formula & space group & system & method & remark & result \\
\hline
CuAl$_{3}$ & R-3m, no. 166 & - & GGA-PBEsol & - & N(E) within ~0.4 eV of E$_{F}$ 0.386 states/eV per atom \\
Zr$_{2}$Ta$_{3}$Si$_{4}$ & P2$_{1}$/c, no. 14 & V$_{\mathrm{Si}}^{×}$ (next to 1 Si, 5 Ta and 3 Zr), calculated in a cell of 36 atoms & HSEsol & - & N(E) within ~0.4 eV of E$_{F}$ 0.244 states/eV per atom \\
HfTiC$_{2}$ & P4/nmm, no. 129 & - & r²SCAN & - & N(E) within ~0.4 eV of E$_{F}$ 0.134 states/eV per atom \\
Ti$_{2}$C (dititanium carbide) & I4$_{1}$/amd, no. 141 & - & r²SCAN & - & N(E) within ~0.4 eV of E$_{F}$ 0.482 states/eV per atom \\
Ga$_{6}$Sn & P4/nbm, no. 125 & - & GGA-PBEsol & doubtful & N(E) within ~0.4 eV of E$_{F}$ 0.383 states/eV per atom \\
CaMg$_{2}$Ir & Cmcm, no. 63 & In$_{\mathrm{Mg}}$, substituted fraction x = 1/16 & r²SCAN & - & N(E) within ~0.4 eV of E$_{F}$ 0.426 states/eV per atom \\
Y$_{6}$Rh$_{5}$Ga & C2/m, no. 12 & V$_{\mathrm{Y}}^{×}$ (next to 2 Ga, 6 Rh and 6 Y), calculated in a cell of 24 atoms & r2SCAN+D3(BJ) & - & N(E) within ~0.4 eV of E$_{F}$ 0.581 states/eV per atom \\
Mg7Sb & P-6m2 & neutral Mg vacancy (site 1 of 3), 48-atom cell & vdW-DF-cx & doubtful & N(E) within ~0.4 eV of E$_{F}$ 0.428 states/eV per atom \\
ZrCu$_{7}$Al$_{5}$ & Cm, no. 8 & V$_{\mathrm{Cu}}^{×}$ (site 2 of 3), calculated in a cell of 26 atoms & HSE06 & - & N(E) within ~0.4 eV of E$_{F}$ 0.266 states/eV per atom \\
CdSnSeTe & R3m, no. 160 & - & rev-vdW-DF2 & - & N(E) within ~0.4 eV of E$_{F}$ 0.200 states/eV per atom \\
PuS (plutonium monosulfide) & Fm-3m, no. 225 & N$_{\mathrm{S}}$, substituted fraction x = 1/16 & r²SCAN & - & N(E) within ~0.4 eV of E$_{F}$ 1.143 states/eV per atom; spin polarization near the Fermi level 77.05 %; net spin magnetisation per cell 89.44 Bohr magnetons; largest local spin magnetic moment μ$_{spin}$ 4.994 Bohr magnetons \\
La$_{2}$Os$_{4}$GaCu$_{3}$C$_{2}$ & I4mm, no. 107 & - & r2SCAN+SOC & - & N(E) within ~0.4 eV of E$_{F}$ 0.548 states/eV per atom \\